DFT results

compound; symmetry; method; cell volume per atom [Å³/atom]
SnGeSi4O12; C2; MACE-MPA-0 (machine-learned potential); 14
orthorhombic Ag2I3Rb; No. 63; DFT (PBEsol); 37